Relaxed structures from a DFT study of a Si vacancy near the interface of HfO2 on Si(001)

They can include metastable forms and reference structures, such as a clean host or a free molecule. Learned potentials proposed many of the starting structures, and made any amorphous part.

A periodic cell (H8Hf78O180Si207, charge -3, net moment 1 μB), relaxed in HSE06:
473
Lattice="10.8885 10.8885 0 -10.8885 10.8885 0 -0.3885 -0.5417 31.6355" pbc="T T T"
O 1.315 9.341 0.234
O 1.283 20.16 0.199
O 1.196 4.104 0.35
Si 5.278 10.631 0.328
O 1.168 15.009 0.343
Si -3.26 8.395 0.4
Si 0.159 10.48 0.447
Si 0.041 21.213 0.447
Si -5.524 10.732 0.463
Si 2.437 3.049 0.56
Si 2.402 13.962 0.555
Si 0 5.161 0.691
Si 2.385 8.211 0.742
Si 7.426 14.03 0.749
Si 5.822 15.836 0.734
Si -4.967 15.903 0.733
Si -0.026 16.077 0.692
Si 2.376 19.072 0.727
Si -3.41 14.067 0.8
Si 1.198 1.245 1.651
Si 9.182 9.179 1.69
Si -1.565 9.466 1.723
Si 1.259 12.186 1.706
Si 6.524 12.127 1.774
Si -3.905 17.806 1.756
Si -1.594 3.994 1.922
Si 4.033 4.111 1.937
Si -4.194 6.778 1.894
Si -6.972 9.495 1.885
Si 3.955 9.461 1.906
Si -4.345 12.227 1.887
Si 1.152 6.715 2.007
Si -1.57 14.907 1.981
Si 3.982 14.956 1.95
Si 1.141 17.611 2.028
Si 8.03 10.761 3.046
Si -0.159 2.561 3.132
Si 5.396 8.043 3.138
Si -2.875 10.853 3.141
Si -5.612 8.107 3.228
Si -0.259 8.128 3.22
Si -8.366 10.879 3.185
Si 2.569 10.864 3.192
Si -0.139 13.474 3.168
Si -0.261 19.029 3.249
Si -2.841 5.444 3.289
Si 2.615 5.407 3.289
Si -5.67 13.535 3.318
Si 5.241 13.473 3.25
Si -2.887 16.343 3.299
Si 2.598 16.294 3.297
Si 1.195 3.98 4.516
Si -4.225 9.488 4.535
Si 1.166 9.495 4.53
Si 6.668 9.475 4.5
Si 9.336 12.129 4.489
Si 6.631 14.902 4.55
Si 1.169 20.371 4.546
Si 3.974 6.794 4.579
Si -7.025 12.175 4.627
Si -1.518 12.169 4.557
Si 3.891 12.171 4.631
Si -4.243 14.917 4.6
Si 1.205 14.874 4.556
Si 3.922 17.668 4.633
Si -1.509 6.772 4.657
Si -1.508 17.639 4.662
Si -0.123 5.363 5.918
Si -2.904 8.138 5.948
Si 2.552 8.13 5.896
Si 7.99 8.14 5.933
Si -5.603 10.819 5.922
Si -0.18 10.82 5.935
Si 5.307 10.8 5.906
Si 10.691 10.825 5.911
Si -2.876 13.541 5.927
Si 8.017 13.531 5.878
Si -0.13 16.253 5.943
Si 5.281 16.262 5.939
Si 2.533 19.029 5.94
Si 2.519 2.668 5.955
Si 5.278 5.392 5.951
Si 2.542 13.55 5.96
Si -1.52 4.014 7.247
Si 1.152 1.302 7.279
Si 3.902 4.033 7.302
Si 1.219 6.744 7.281
Si -4.253 6.756 7.281
Si 6.639 6.773 7.284
Si -6.968 9.469 7.284
Si -1.536 9.473 7.314
Si 3.918 9.47 7.263
Si 9.35 9.475 7.304
Si -4.245 12.182 7.29
Si 1.174 12.191 7.292
Si 6.648 12.186 7.267
Si -1.512 14.905 7.279
Si 3.911 14.915 7.31
Si 1.208 17.63 7.308
Si -0.182 2.672 8.64
Si -2.869 5.392 8.599
Si -5.625 8.099 8.644
Si -0.167 8.095 8.646
Si 5.26 8.109 8.64
Si -8.343 10.838 8.61
Si 2.561 10.833 8.613
Si -5.613 13.549 8.648
Si 5.287 13.542 8.644
Si -2.871 16.293 8.609
Si 2.557 5.392 8.679
Si -2.9 10.828 8.678
Si 7.992 10.837 8.665
Si -0.168 13.559 8.654
Si 2.563 16.279 8.685
Si -0.176 18.993 8.653
Si -1.532 1.326 10.007
Si 1.175 4.017 10.019
Si -4.228 4.054 9.96
Si -6.951 6.747 10.033
Si -1.532 6.725 10.002
Si 3.932 6.754 10.026
Si -9.68 9.478 9.977
Si -4.286 9.457 10.018
Si 1.214 9.474 9.971
Si 6.603 9.47 10.011
Si -7.005 12.184 9.992
Si -1.524 12.209 10.008
Si 3.895 12.184 9.995
Si -4.232 14.948 9.961
Si 1.185 14.909 10.033
Si -1.532 17.623 10.013
Si -0.139 -0.034 11.329
Si -2.879 2.726 11.337
Si -2.935 8.059 11.348
Si 7.95 8.072 11.35
Si -0.128 10.85 11.327
Si -2.871 13.615 11.328
Si 2.535 2.645 11.377
Si -5.579 5.367 11.368
Si -0.176 5.379 11.39
Si 5.303 5.374 11.364
Si -8.326 8.129 11.35
Si 2.56 8.131 11.353
Si -5.668 10.824 11.367
Si 5.232 10.832 11.375
Si 2.55 13.536 11.383
Si -0.164 16.282 11.399
Si -1.532 9.467 12.574
Si 9.351 9.474 12.587
Si -4.305 12.289 12.6
Si 6.583 12.294 12.626
Si 3.93 4.003 12.693
Si 1.23 6.747 12.694
Si 3.941 14.89 12.71
Si 1.244 17.649 12.714
Si 1.185 1.296 12.781
Si -1.535 4.032 12.782
Si -4.262 6.706 12.789
Si 6.625 6.711 12.785
Si -7.019 9.463 12.778
Si 3.88 9.467 12.775
Si 1.199 12.184 12.778
Si -1.526 14.925 12.773
Si -2.897 10.913 13.791
Si 7.988 10.915 13.816
Si -0.199 8.123 13.942
Si 2.622 5.383 14.05
Si -0.188 19.032 13.957
Si -5.667 8.068 14.12
Si 5.22 8.068 14.122
Si -5.622 13.555 14.094
Si -0.123 13.594 14.145
Si 5.268 13.561 14.132
Si 2.652 16.284 14.067
Si -0.148 2.69 14.155
Si -2.896 5.353 14.194
Si -8.367 10.824 14.188
Si 2.546 10.839 14.188
Si -2.891 16.242 14.18
Si -4.214 9.582 15.132
Si 6.671 9.576 15.149
Si -1.642 1.284 15.324
Si -1.637 12.189 15.282
Si -1.432 6.758 15.395
Si 1.12 9.392 15.41
Si -1.416 17.638 15.377
Si 1.28 4.077 15.468
Si -9.801 9.423 15.465
Si -6.935 12.17 15.515
Si 1.311 14.971 15.48
Si -4.301 4.016 15.592
Si -6.969 6.708 15.605
Si 3.902 6.688 15.573
Si 3.962 12.171 15.567
Si -4.305 14.891 15.555
Si -2.78 8.347 16.425
Si 8.115 8.316 16.411
Si -0.554 10.577 16.549
Si 1.983 7.583 16.627
Si 1.982 18.486 16.631
Si 0.319 5.844 16.695
Si 10.269 10.562 16.658
Si -5.343 10.874 16.72
Si -3.209 13.174 16.74
Si 0.333 16.735 16.686
Si 2.863 2.922 16.821
Si 5.558 10.857 16.763
Si 7.679 13.176 16.767
Si 2.907 13.858 16.869
Si 5.089 5.151 17.033
Si 5.14 16.101 17.093
O 6.954 7.532 17.198
O 9.137 9.433 17.209
O -1.714 9.484 17.188
O -3.906 7.679 17.339
O -4.254 11.996 17.273
O 6.625 12.004 17.302
O 3.981 3.972 17.483
O 4.025 14.915 17.542
O -5.886 9.917 17.944
H -2.519 13.717 17.935
H -2.523 2.842 17.958
H 2.217 8.002 18.027
O 5.033 9.884 17.992
O -0.258 11.267 18.012
H 2.203 18.876 18.039
O -0.409 0.384 18.12
O 2.234 2.26 18.158
O -0.052 5.409 18.201
O -0.022 16.273 18.186
O 2.317 13.251 18.26
O 5.643 5.722 18.458
O -5.172 5.78 18.512
Hf 5.956 7.885 18.901
Hf -4.911 8.041 19.045
O 7.659 8.887 19.288
Hf -1.653 10.245 19.31
O -3.158 8.998 19.422
Hf 0.961 1.407 19.453
Hf 9.112 10.224 19.515
O -9.198 10.34 19.515
Hf 1.008 12.293 19.459
O -6.971 7.942 19.565
O 3.942 7.946 19.599
O 1.753 10.327 19.603
Hf -7.209 10.055 19.705
O -0.334 13.708 19.745
O -0.329 2.872 19.801
Hf 3.768 10.041 19.803
O -2.319 16.963 19.802
O -2.309 6.187 19.876
O -2.807 11.787 19.898
O 8.015 11.905 19.903
O -6.548 11.993 19.928
O 4.3 12.033 19.91
Hf -0.764 15.722 19.945
Hf -0.786 4.885 19.974
O -4.91 13.908 20.053
O 5.933 13.981 20.063
Hf 3.879 14.151 20.204
O -0.772 8.775 20.328
Hf -6.938 14.089 20.289
O -0.708 19.578 20.268
O 2.49 4.614 20.479
Hf -4.055 5.016 20.488
O 2.447 15.539 20.469
Hf -4.052 15.809 20.478
O 6.482 7.047 20.612
O -5.389 9.762 20.608
O -2.394 3.819 20.677
O -4.369 7.155 20.746
O -2.365 14.656 20.693
O -0.373 0.426 20.816
O 5.594 9.893 20.758
O -0.39 11.277 20.76
Hf -4.646 11.794 20.805
Hf 6.196 12.004 20.797
O 2.103 2.045 21.038
O 4.8 16.008 21.049
O 4.815 5.064 21.08
Hf 3.323 6.623 21.133
O 2.066 12.927 21.055
Hf 3.345 17.573 21.136
Hf -2.567 18.71 21.073
Hf -2.512 7.895 21.206
Hf -1.668 2.042 21.411
Hf -1.684 12.892 21.398
O 0.337 5.342 21.537
Hf -10.03 9.604 21.471
Hf 0.877 9.614 21.493
O 8.292 9.888 21.537
O 0.302 16.204 21.539
O 1.529 7.685 21.583
O -7.938 10.11 21.62
O 1.555 18.563 21.566
O 3.022 10.086 21.717
O -3.28 9.929 21.906
O -3.585 12.837 22.222
O 7.328 12.892 22.241
O 3.957 13.888 22.224
Hf 1.643 3.872 22.292
O -6.452 7.721 22.334
O 4.427 7.652 22.325
O -6.83 13.809 22.283
Hf 1.648 14.778 22.304
O -1.75 17.373 22.425
O -4.006 4.984 22.527
O -1.764 6.398 22.453
O -0.236 13.76 22.534
O -3.979 15.86 22.512
O -0.219 2.901 22.564
O -5.674 11.381 22.646
O 5.169 11.537 22.683
Hf -5.201 9.169 22.794
Hf 5.534 9.2 22.796
Hf -7.729 11.792 22.766
Hf 3.152 11.85 22.775
O 3.006 5.487 22.935
O -0.707 8.793 22.867
O 3.019 16.407 22.931
Hf 0.147 6.819 23.023
O 7.322 8.112 23.012
Hf 0.188 17.721 22.992
O -0.491 19.699 22.96
O 1.065 10.74 23.221
O -9.742 10.777 23.233
Hf 4.981 15.5 23.235
O -3.473 8.012 23.27
Hf -5.888 15.508 23.271
O -1.649 11.692 23.39
O 9.281 11.742 23.395
Hf 8.694 9.817 23.582
O 2.041 2.357 23.684
Hf -2.283 9.808 23.745
O 2.004 13.249 23.69
Hf -3.037 16.983 24.003
Hf 0.224 1.563 24.116
O 0.841 5.112 24.081
Hf -3.051 6.043 24.071
O 6.816 10.413 24.078
Hf 0.184 12.447 24.09
O 0.87 15.99 24.061
Hf 6.792 12.428 24.154
Hf -4.141 12.451 24.151
O 1.596 7.812 24.342
O 1.681 18.678 24.346
O -4.216 10.431 24.438
O 5.83 14.134 24.385
O -5.147 6.038 24.541
O 5.763 6.128 24.472
O -7.562 10.698 24.508
O -4.948 14.214 24.465
O 3.192 10.83 24.571
O 4.845 8.82 24.707
O -5.907 8.65 24.776
O -0.929 17.594 24.824
O -0.969 6.71 24.87
Hf 2.587 6.077 24.992
Hf 2.606 16.953 24.969
O 3.712 4.396 25.111
O 3.655 15.22 25.092
O -2.368 15.418 25.235
O -2.343 4.469 25.3
Hf -9.229 9.647 25.259
Hf 1.573 9.648 25.293
O 0.228 13.824 25.532
O 0.212 2.93 25.572
O 8.906 9.701 25.622
O -2.066 9.669 25.727
O 5.204 12.238 25.698
O -5.747 12.286 25.668
O -3.21 18.145 25.694
Hf -0.353 4.884 25.826
O -10.107 11.382 25.8
O 0.632 11.359 25.784
O -2.911 12.489 25.78
O 7.975 12.453 25.804
Hf -0.383 15.771 25.78
O -3.24 7.092 25.866
Hf -6.115 10.334 25.938
Hf 5.708 7.466 26.01
Hf 4.595 10.388 26.018
Hf -5.213 7.31 26.13
O 3.672 7.003 26.421
Hf -6.433 14.017 26.442
Hf 4.423 13.957 26.373
O -7.225 6.892 26.502
Hf -1.439 18.77 26.516
O 1.449 5.751 26.597
Hf -1.495 7.825 26.609
O 1.406 16.626 26.558
O 0.28 8.819 26.727
O 0.371 19.688 26.705
O 6.242 9.445 26.818
O -7.849 9.548 26.787
O 2.901 9.592 26.835
O -4.904 4.196 26.899
Hf -3.089 14.262 26.923
Hf -3.026 3.317 26.991
O -4.881 15.168 27.016
O -4.669 9.217 27.064
O 2.527 2.808 27.296
Hf 7.979 10.736 27.312
Hf -2.895 10.822 27.34
O 2.519 13.621 27.319
Hf 0.532 1.903 27.397
Hf 0.462 12.791 27.358
O -1.077 14.367 27.355
O -1.034 3.499 27.46
O -0.993 16.977 27.5
O -0.96 6.078 27.563
O -1.046 0.566 27.869
O 6.036 6.934 27.888
O -1.1 11.467 27.888
O -6.348 11.156 27.977
O 4.416 11.216 28.008
O -4.774 6.76 28.135
O 7.125 12.568 28.086
O -3.772 12.653 28.068
Hf 2.352 17.603 28.138
Hf 2.582 6.826 28.193
O -2.016 8.962 28.238
O 8.941 8.973 28.166
O -9.431 11.171 28.582
O 1.377 11.19 28.572
O 3.689 16.184 28.643
O 3.845 5.358 28.669
Hf -0.12 9.787 28.719
O -6.24 13.745 28.659
Hf -0.079 20.694 28.7
O -3.128 4.313 28.799
Hf -7.769 9.963 28.822
O 4.748 13.834 28.758
O -2.947 15.288 28.776
Hf -5.044 4.895 28.904
Hf 3.013 10.018 28.919
O -9.252 8.505 28.985
O 1.534 8.552 29.037
Hf -0.775 15.598 29.03
O 0.682 3.069 29.112
Hf -0.52 4.749 29.075
O 4.104 8.301 29.061
O 0.546 13.929 29.084
Hf 2.528 14.532 29.141
Hf -4.824 16.123 29.064
Hf 2.695 3.667 29.162
O 1.388 5.476 29.23
Hf -4.542 8.517 29.191
O 6.849 10.37 29.169
O -3.96 10.48 29.19
O 1.241 16.305 29.196
O -6.526 8.456 29.261
Hf 5.646 12.019 29.298
Hf -5.261 12.113 29.302
Hf 6.147 8.379 29.419
O 6.775 6.71 30.19
O -3.413 7.396 30.506
O 10.191 10.169 30.55
O -0.677 10.264 30.573
O 4.222 10.847 30.604
O -6.436 10.888 30.688
O -5.57 4.849 30.821
O -8.088 13.337 30.762
O 2.763 13.368 30.754
O -5.656 15.389 30.779
O -1.026 5.139 30.938
H 7.257 13.2 30.896
O -1.062 16.026 30.941
H -3.583 13.144 30.967
H 2.625 7.004 31.206
H 2.646 17.855 31.21
O 5.834 8.959 31.346
O -4.802 9.037 31.622
